Calculated properties

When PaCe₃Li₃Se₈ in R-3m, #166 is calculated with r2SCAN+rVV10, the magnetization is 0.12 T.

When CsTiS₂O₈ in P-1, #2 is calculated with r2SCAN+U, the magnetization is 0.062 T.

We ran r2SCAN on NaPuWO4(SeO4) in I-4 and found that its magnetization is 0.37 T.

We ran r2SCAN on Eu2CuN2 in I4/mmm and found that its magnetization is 1.88 T and its DOS spin polarization at EF is 99 %.

We ran r2SCAN+U on Rb3CoO3 in P63/m and found that its magnetization is 0.29 T.

When TcRa₂F₈ in C2/m, #12 is calculated with r2SCAN, the magnetization is 0.16 T.

When SrPuGeO5 in C2/c is calculated with r2SCAN, the magnetization is 0.38 T.

When PtPd₂Y₅ in I4/mcm, #140 is calculated with r2SCAN, the magnetization is 0.055 T and the DOS spin polarization at EF is 9 %.

When C₁₂H₁₂CuN₄O₄ in C2/c, #15 is calculated with r2SCAN+rVV10, the magnetization is 0.038 T.

When MnCdKCl₆ in C2/c, #15 is calculated with r2SCAN+U+rVV10, the magnetization is 0.19 T.

When C₃₂H₃₆Al₂Cl₂CrN₂S₂ in P-1, #2 is calculated with r2SCAN+rVV10, the magnetization is 0.059 T.

We ran r2SCAN on AgPt₆Rh in P4/mmm, #123 and found that its magnetization is 0.28 T and its DOS spin polarization at EF is -4 %.

We ran r2SCAN on InNi₂Ca₆ in Immm, #71 and found that its magnetization is 0.048 T and its DOS spin polarization at EF is -32 %.

We ran r2SCAN on P₃TeO₉ in Cc, #9 and found that its magnetization is 0.065 T.

We ran r2SCAN+rVV10 on UOIBr in Pc, #7 and found that its magnetization is 0.23 T.

We ran r2SCAN on Ga₈Co₄Sr in I4/mmm, #139 and found that its magnetization is 0.32 T and its DOS spin polarization at EF is -28 %.

We ran r2SCAN on VTaGe in P-62m, #189 and found that its magnetization is 0.32 T and its DOS spin polarization at EF is -40 %.

When Bi₃Y₄ in I-43d, #220 is calculated with r2SCAN+rVV10, the magnetization is 0.17 T and the DOS spin polarization at EF is 31 %.

We ran r2SCAN+U on double perovskite IrFeSr₂O₆ in C2/m, #12 and found that its magnetization is 0.67 T and its DOS spin polarization at EF is -100 %.

When Zr3Co2 in C2/m is calculated with r2SCAN, the magnetization is 0.060 T and the DOS spin polarization at EF is 11 %.

When ZnIrCa₆ in Amm2, #38 is calculated with r2SCAN, the magnetization is 0.013 T and the DOS spin polarization at EF is 4 %.

When Rh₂Co₃ in C2/m, #12 is calculated with r2SCAN, the magnetization is 1.48 T and the DOS spin polarization at EF is -67 %.

When Pt₇Eu₂ in P6₃/mmc, #194 is calculated with r2SCAN, the magnetization is 0.93 T and the DOS spin polarization at EF is 58 %.

When Pt₆FeMn in P4/mmm, #123 is calculated with r2SCAN, the magnetization is 0.94 T and the DOS spin polarization at EF is 8 %.

When Ba6Ir2In in Immm is calculated with r2SCAN, the magnetization is 0.025 T and the DOS spin polarization at EF is 7 %.

We ran r2SCAN+U+rVV10 on V₃SBr₆Cl in Cm, #8 and found that its magnetization is 0.26 T.

When Fe₁₁Mo₆C₅ in C2/m, #12 is calculated with r2SCAN, the magnetization is 1.34 T and the DOS spin polarization at EF is -12 %.

We ran r2SCAN on LaCaLi₂F₈ in I-4, #82 and found that its magnetization is 0.075 T and its DOS spin polarization at EF is -100 %.

When Rb₂PaI₆O₁₈ in R-3, #148 is calculated with r2SCAN, the magnetization is 0.024 T.

We ran r2SCAN on Cu₂AgGeF₈ in P-1, #2 and found that its magnetization is 0.075 T and its DOS spin polarization at EF is -100 %.

When Fe₆O₇F₅ in C2, #5 is calculated with r2SCAN+U, the magnetization is 0.059 T.

We ran r2SCAN+U on ZrPuF₆ in R-3m, #166 and found that its magnetization is 0.39 T.